Task: estimate the DFT-PBEsol result for TaMo2MnRu2 (I4/mmm) (remark: doubtful: the cell and its end members may not have kept one structure).
Answer: energy of mixing from Ta3MnRu2 and Mo3MnRu2 in the P4/mmm structure 47.62 meV/atom